Computed values

| crystal | space group | system | functional | remark | result |
|---|---|---|---|---|---|
| rutile GeO2 | - | W dopant on a Ge site, in its lowest form at each charge | r²SCAN | not checked against measurements | transition level ε(+2/+1) measured from the VBM 0.76 eV; pressure coefficient of ε(+2/+1) − EV -7 meV/GPa; rate of change with pressure of EC − ET for the (+2/+1) level 59 meV/GPa |
| reaction O2* → 2 O* on Ir(111) precovered with 1.9 (MeCp) per nm² | - | 1.61 nm² cell | rev-vdW-DF2 | not checked against measurements | reaction energy with each species adsorbed separately -2.29 eV |
| amorphous oxide with a metal composition of In:Ga:Zn = 1:2:1 | - | mean spectrum of 8 random O atoms, defect-free, quenched sample 1, 1 eV broadening, energy scale calibrated to ZnO's measured peak | LAK with a full core hole on r²SCAN geometries | such values missed their lab check; a learned potential made the glass | O K-edge absorption threshold (taken at a cross-section of 0.25 Mb) 532.05 eV; center of mass of the O K-edge XAS spectrum between 528 and 548 eV 538.42 eV; O K-edge NEXAFS peak energy (sole peak) 535.4 eV |
| amorphous oxide with a metal composition of In:Ga:Zn = 1:3:2 | - | O atom (bonded to 1 In, 1 Ga and 1 Zn; to 1 In, 2 Ga and 1 Zn without the defect; 3.12 Å from the defect) at an O vacancy (charge 0; the missing O was bonded to 3 In and 1 Ga; nearest metals Ga at 1.7 Å, In at 2.2 Å, In at 2.5 Å, In at 2.6 Å and Zn at 3.1 Å) | LAK on r²SCAN geometries | such values missed their lab check; a learned potential made the glass | C_Q(¹⁷O) 5.36 MHz |
| isolated neutral N–Xe atom pair | - | lowest electronic state found, spin-unrestricted | scalar-relativistic r²SCAN | - | number of unpaired electrons (nα − nβ) at r = 0.2 Å 1; number of unpaired electrons (nα − nβ) at r = 0.25 Å 1; number of unpaired electrons (nα − nβ) at r = 0.3 Å 1; number of unpaired electrons (nα − nβ) at r = 0.35 Å 1; number of unpaired electrons (nα − nβ) at r = 0.4 Å 1; number of unpaired electrons (nα − nβ) at r = 0.45 Å 1 |
| tetragonal LaC2 | No. 139 | - | PBEsol + Boltzmann transport with electron-phonon scattering | the same calculation in r2SCAN missed its lab check on Hall coefficients for a constant mean free path | weak-field ordinary Hall coefficient at 295 K with the magnetic field along the a axis -3.09 ×10⁻¹⁰ m³/C; weak-field ordinary Hall constant at 295 K for a c-axis field (positive if hole-like) -2.35 ×10⁻¹⁰ m³/C; ordinary ⟨RH⟩ (295 K, B → 0, orientation average) -2.85 ×10⁻¹⁰ m³/C; Hall mobility μH limited by electron-phonon scattering (T = 295 K, from orientationally averaged quantities) 20 cm2/V·s |
| a-SiO2 functionalized with OH at 4.1 groups/nm² | - | C atom (in a molecule with no bond to the surface; bonded to 3 H and N; one of 6 alike) of intact adsorbed SiH(NMe2)3, coverage 0.69 per nm² | r²SCAN+rVV10 | one small patch, and a learned potential made the glass; the surface is metastable, as it has a lower form | distance from C to its nearest bonded H neighbour 1.09 Å; longest C–H bond length 1.10 Å; internuclear distance of the carbon-nitrogen bond 1.47 Å; height relative to the topmost heavy atom of the surface before adsorption -0.5 Å |
| elementary step CHOH* → COH* + H* at the Ni/Si-terminated (111) surface of NiSi | - | - | r²SCAN+rVV10//rev-vdW-DF2 | not checked against measurements | reaction energy with each species adsorbed separately 0.26 eV |
| amorphous Si3N4 with 4.3 NH2 and 4.3 NH per nm² | - | 3-hexyne adsorbed, 1.16 nm² cell | r²SCAN+rVV10 | one patch of a glass that a learned potential made; the slab has a lower form | nearest-neighbor distance from the molecule's C to surface H 2.40 Å; sum of the Bader net atomic charges over the adsorbed molecule 0.00 e |
| dissociative (e,2e) reaction of gas-phase Hf(CF3)Cl3 leading to atomic Cl and rearranged Hf(CF3)Cl2⁺ | - | - | r²SCAN-D4//ωB97X-D3(BJ) | not checked against measurements | thermochemical threshold Eth(0 K) 11.11 eV |
| bare silicon (001) wafer surface, 2×1 reconstructed | - | reaction Si2H6(g) → Si2H5* + H* (dissociative adsorption; Si2H5 goes to the Ga atom and H to the Si atom) at the two atoms of one dimer (bare Si and bare Ga), 2.36 nm² cell | transition-state theory on HSE06-D3(BJ)//r²SCAN+rVV10 | r2SCAN+rVV10 missed its lab check on barriers; its electronic state is in doubt; one fragment hasn't reached its own site | log k (base 10, s⁻¹) referenced to the adsorbed state, T = 800 °C 9.8; log k (base 10, s⁻¹) referenced to the adsorbed state, T = 1000 °C 10.1 |
| the reaction Mo((CH3)3CN)2(N(CH3)2)(NH3)* → Mo((CH3)3CN)2(N(CH3)2)* + NH3* on Mo/N-terminated β-Mo2N(001) | - | - | r²SCAN+rVV10//rev-vdW-DF2 | the same calculation in rev-vdW-DF2 missed its lab check; the program warned about an electronic state; the barrier may be too low, as DFT didn't follow the whole path | ETS − EIS, with the adsorbed reactant as initial state 0.09 eV |
| Si-I | - | substitutional vanadium, in its lowest form at each charge | r²SCAN | the spin is unsure | transition level ε(0/-1) measured from the VBM 0.09 eV; pressure coefficient of ε(0/-1) − EV 2 meV/GPa; rate of change with pressure of EC − ET for the (0/-1) level -20 meV/GPa |
| loss of one N atom from adsorbed CCN to the Rh(111) surface, leaving C2* and N* | - | - | harmonic transition-state theory on rev-vdW-DF2 | this method missed its lab check on barriers | log10 k_fwd (s⁻¹) at 200 °C -9.0; log10 k_fwd (s⁻¹) at 300 °C -5.3; log10 k_fwd (s⁻¹) at 400 °C -2.7; base-10 logarithm of the per-site reverse rate constant in s⁻¹ at 300 °C and unit coverages -3.1 |
| perovskite BaTiO3 with 2 substitutional Nb_Ti and 1 V_Ba in 8 formula units | - | lowest arrangement found, stress-free, space group Cm | r²SCAN+rVV10 | not checked against measurements | maximum oxygen offset with respect to its site in the ideal structure 0.08 Å |
| amorphous InGaZnO4 of low density (4.75 g/cm³) | - | O atom (bonded to 3 In and 1 Zn; 3.87 Å from the defect) at an O vacancy (charge 0; the missing O was bonded to 2 In and 1 Ga; nearest metals Ga at 1.4 Å, In at 1.7 Å, In at 2.3 Å, Ga at 3.3 Å and Zn at 3.8 Å) | LAK on r²SCAN geometries | such values missed their lab check; a learned potential made the glass | C_Q(¹⁷O) -0.82 MHz |